Simulation summary

Crystal & System & Method & Remark & Ti–Hf bond density at the electrode/oxide interface [per nm²] & d_avg(Ti-Hf) across the electrode/oxide interface [Å] & Ti–O bond density at the electrode/oxide interface [per nm²] & d_avg(Ti-O) across the electrode/oxide interface [Å] \\
\hline
stack of monoclinic HfO2(001) between TiN(111) electrodes & int. 1 & r2SCAN meta-GGA & one small model of the interface & 2.5 & 3.03 & 20.1 & 2.19 \\
stack of orthorhombic Hf0.5Zr0.5O2 between TiN(111) electrodes & int. 2 & r2SCAN meta-GGA & one small model of the interface & 1.9 & 3.35 & 22.6 & 2.17 \\